| Compound | System | Theory | Remark | Result |
|---|---|---|---|---|
| a-InGaZnO (In:Ga:Zn = 2:1:3) | Zn atom (bonded to 3 O; to 4 O without the defect; 1.48 Å from the defect) at an O vacancy (charge 0; the missing O was bonded to 1 Ga and 2 Zn; nearest metals Ga at 1.4 Å, Zn at 1.5 Å, Zn at 2.1 Å, Zn at 3.1 Å and In at 3.5 Å) | LAK on r2SCAN geometries | such values missed their lab check; a learned potential made the glass; the sign means little, as η is near 1 | ⁶⁷Zn quadrupolar coupling constant C_Q -18.6 MHz |
| a-InGaZnO (In:Ga:Zn = 1:3:6) | Zn atom (bonded to 4 O; 3.42 Å from the defect) at an O vacancy holding one H (charge -1; as H on metal; the missing O was bonded to 1 Ga and 3 Zn; nearest metals Zn at 1.7 Å, Ga at 1.8 Å, Zn at 2.1 Å, Zn at 2.1 Å and Ga at 3.4 Å) | LAK on r2SCAN geometries | such values missed their lab check; a learned potential made the glass; it may ionize in a larger cell; metals trap two of the electrons, and in HSE06 such forms are almost never as stable as charge +1 | ⁶⁷Zn quadrupolar coupling constant C_Q -32.8 MHz |
| Ga-Zn-O in the amorphous phase (Ga:Zn at. ratio 1:5) | Zn atom (bonded to 4 O at 1.87 to 2.14 Å), non-defective cell, melt-quench realization 6 | r²SCAN | such values missed their lab check; a learned potential made the glass | ⁶⁷Zn quadrupolar coupling constant C_Q 34.4 MHz; electric-field-gradient (EFG) asymmetry η 0.73 |
| Ga-Zn-O in the amorphous phase (Ga:Zn at. ratio 1:2) | Zn atom (neighbours O at 1.85, 1.87 and 2.02 Å; nearest metal Zn at 2.80 Å; 2.31 Å from the defect) at an O vacancy (charge +2; the missing O was bonded to 1 Ga and 3 Zn; nearest metals Ga at 2.1 Å, Zn at 2.3 Å, Zn at 2.4 Å, Zn at 2.5 Å and Zn at 3.2 Å) | r²SCAN | such values missed their lab check; a learned potential made the glass | ⁶⁷Zn quadrupolar coupling constant C_Q 46.1 MHz; electric-field-gradient (EFG) asymmetry η 0.76 |
| In-Zn-O in the amorphous phase (In:Zn at. ratio 1:2) | Zn atom (bonded to 4 O; 2.69 Å from the defect) at an O vacancy with one H 2.5 Å away (charge -1; as H on metal; the missing O was bonded to 1 In and 3 Zn; the metals nearest to the vacant site are In at 1.6 Å, Zn at 1.8 Å, Zn at 1.8 Å, Zn at 2.1 Å and In at 3.4 Å) | r²SCAN | such values missed their lab check; a learned potential made the glass; it may ionize in a larger cell; metals trap two of the electrons, and in HSE06 such forms are almost never as stable as charge +1 | ⁶⁷Zn quadrupolar coupling constant C_Q -13.5 MHz; electric-field-gradient (EFG) asymmetry η 0.64 |